r2SCAN shifted to the HSE06 gap predicts that K2HgGeO4 in I-4 has a refractive index at long wavelengths of 1.83, an electronic permittivity of 3.34, a refractive index at 589 nm of 1.89, a birefringence at long wavelengths of 0.079, a birefringence at 589 nm of 0.075 and a Abbe number of 16.
r2SCAN+rVV10 gives LuSI in Pmmn an electrons per atom (filled shells, Lu 5d) of 1.9, an electrons per atom (filled shells, Lu 4f) of 14, a band centre from the valence band top (filled shells, Lu 4f) of -3.98 eV, an electrons per atom (filled shells, S 3p) of 4.7, a band centre from the valence band top (filled shells, S 3p) of -2.23 eV and an electrons per atom (filled shells, I 5p) of 5.3.
DFT (r2SCAN) predicts that monoclinic Pt3RhTa in C2/c has a states at the Fermi level of 0.98 per eV per atom.
r2SCAN+rVV10 predicts that Th3P4-type U3Sb4 has a states at the Fermi level per eV per atom of its element (U 6d) of 0.26, a states at the Fermi level per eV per atom of its element (U 5f) of 0.91, a states at the Fermi level per eV per atom of its element (Sb 5s) of 0.010 and a states at the Fermi level per eV per atom of its element (Sb 5p) of 0.23.
DFT (r2SCAN) gives orthorhombic In2MgSr3 in Cmmm a volume of 34.3 Å³ per atom.
DFT (r2SCAN) gives monoclinic Ni2Fe in C2/m an elastic constant (C11) of 319 GPa, an elastic constant (C12) of 173 GPa, an elastic constant (C13) of 125 GPa, an elastic constant (C22) of 253 GPa, an elastic constant (C23) of 160 GPa and an elastic constant (C33) of 325 GPa.
DFT (r2SCAN) predicts that tetragonal SnNi6Ti in P4/mmm has an absorption of a small sphere in water (400 to 700 nm) of 13 μm²/μm³ and an absorption of a small sphere in water (700 to 1350 nm) of 2.5 μm²/μm³.
DFT (r2SCAN) predicts that Ba2Zn2As2O in C2/m has a quadrupole coupling size (Zn) of 7.91 MHz, a highest NQR line (Zn) of 2.16 MHz, a field gradient Vzz (As) of -4.50 ×10²¹ V/m², a field gradient's asymmetry (As) of 0.72, a quadrupole coupling size (As) of 33.8 MHz and a highest NQR line (As) of 18.3 MHz.
DFT (r2SCAN) predicts that tetragonal Sn3Pd4Ca2Sb in P-4m2 has a quadrupole coupling size (Sb) of 204 MHz and a highest NQR line (Sb) of 61.1 MHz.
r2SCAN+rVV10 gives Np-237 Mossbauer data on monoclinic ZrNpSr2S6 in P21/c an isomer shift against NpAl2 (Np) of -5 mm/s.
r2SCAN shifted to the HSE06 gap gives monoclinic YLaNa2O4 in P2/m a refractive index at long wavelengths of 1.83, an electronic permittivity of 3.36, a refractive index at 589 nm of 1.86, a birefringence at long wavelengths of 0.103, a birefringence at 589 nm of 0.111 and a Abbe number of 39.
DFT (r2SCAN) predicts that tetragonal AlAuV2 in I4/mmm has a reflectance (450 nm) of 57 %, a reflectance (550 nm) of 51 %, a reflectance (633 nm) of 47 % and a reflectance (650 nm) of 46 %.
DFT (r2SCAN) gives tetragonal PdRb3F5 in P4/mbm a mean Bader basin volume (Rb) of 25.1 Å³, a mean Bader basin volume (Pd) of 20.5 Å³ and a mean Bader basin volume (F) of 16.1 Å³.
DFT (r2SCAN) gives tetragonal Ni4Sr2Sb3As in P-4m2 a calculated band gap with spin-orbit coupling of 0.00 eV.
DFT (r2SCAN) predicts that monoclinic PdLaSi3 in P2/m has a quadrupole coupling size (Pd) of 77.3 MHz and a highest NQR line (Pd) of 22.8 MHz.
DFT (r2SCAN) predicts that monoclinic SrP3 in C2/m has a distance to the next valence band of 0.55 eV.
DFT (r2SCAN) predicts that La3Pd4Ga2 in C2/m has a mean Bader basin volume (La) of 22.2 Å³, a mean Bader basin volume (Pd) of 24.3 Å³ and a mean Bader basin volume (Ga) of 18.2 Å³.
r2SCAN+U predicts that triclinic Mo6Fe4Ca3O24 in P-1 has an electrons per atom (filled shells, Fe 3d) of 6.1, a band centre from the valence band top (filled shells, Fe 3d) of -3.83 eV, an electrons per atom (filled shells, Mo 4d) of 3.5, a band centre from the valence band top (filled shells, Mo 4d) of -6.13 eV, an electrons per atom (filled shells, O 2p) of 4.9 and a band centre from the valence band top (filled shells, O 2p) of -4.74 eV.
DFT (r2SCAN) gives cubic InRh2Mg in Fm-3m a unscreened plasma energy of free electrons of 5.59 eV, a lowest plasmon of 14.55 eV, a plasmonic quality −ε1/ε2 at 633 nm of 0.12, a sunlight absorbed by an opaque piece of 41 %, a daylight through a 10 nm film of 29 % and a mean interband ε2 from 800 to 2500 nm of 18.
r2SCAN+U+rVV10 gives monoclinic Ni(HSeO3)2·4H2O in C2/c a distance to the next valence band of its spin of 0.06 eV.
DFT (r2SCAN) gives orthorhombic BiIn2Mg4 in Cmcm a mean Bader charge (Mg) of 1.28 e, a mean Bader charge (In) of -1.67 e and a mean Bader charge (Bi) of -1.78 e.
r2SCAN+U gives triclinic Mn8PoO16 in P-1 a states at the Fermi level per eV per atom of its element (Mn 3d) of 0.21, a states at the Fermi level per eV per atom of its element (Po 6p) of 0.56 and a states at the Fermi level per eV per atom of its element (O 2p) of 0.076.
r2SCAN+U+rVV10 predicts that monoclinic MnBa2I6 in P21/c has a largest spin moment within a sphere of 4.61 μB, a mean spin splitting in the top 1 eV of filled states of 0.017 eV, a mean spin splitting in the bottom 1 eV of empty states of 0.015 eV and a best other order less best altermagnet of 0.3 meV per magnetic atom.
DFT (r2SCAN) predicts that Ir-193 Mossbauer data on orthorhombic Pd2Ir3La2B4 in Fmmm has a mean isomer shift against Ir metal of 0.79 mm/s.